First-principles data

At the PBEsol level, magnesium acetylide (MgC₂) in #12 shows a calculated band gap of 2.12 eV.
At the PBEsol level, BaTiRhP₂ in #22 shows an average volume per atom of 20.0 Å³ per atom.
At the rVV10 level, Sc3AgGa2 in P4/mmm shows an electronic DOS in a window of about ±0.2 eV centered on the Fermi energy of 0.816 states/eV per atom.
According to r2SCAN, Nb₃Ni₂ in #139 has an electron-phonon resistivity at 300 K of 27.0 uOhm cm.
At the PET-OMAD-S (machine-learned potential) level, Hg₃STe₂ in #186 shows a C44 of 10.27 GPa, a Poisson's ratio (Voigt–Reuss–Hill average) of 0.376, a polycrystalline longitudinal sound velocity of 2.761 km s⁻¹, a shear sound speed (polycrystalline) of 1.233 km s⁻¹ and a Debye temperature (elastic) of 131.2 K.
According to r²SCAN+SOC, Ta₃Ti₂ in #139 (remark: doubtful: it includes the strain energy of another functional's geometry) has an E_form of 0.09 eV per atom.
According to PBEsol, Rb2NbSeBr4Cl in I4mm has a calculated band gap of 1.10 eV.
According to PBEsol, pyrochlore Lu₂Zr₂O₇ has a static dielectric constant of 72.3.
At the PBEsol level, Sr2Sc in R-3m shows a Debye temperature (elastic) of 153.0 K.
According to SevenNet-0 (machine-learned potential), Ge₅Si₂C in #156 (remark: without LO-TO splitting) has a highest-frequency Γ mode without LO–TO splitting of 676 cm^-1.
According to r2SCAN, Na2HgSiS4 in I-42m has an effective mass of electrons of 0.26 mₑ.
According to HSE06, NbMoN in #129 (+2% (001) biaxial strain, out-of-plane dimension fixed) has a min. optical phonon freq. at Γ (imag. as negative) of 136.3 cm^-1.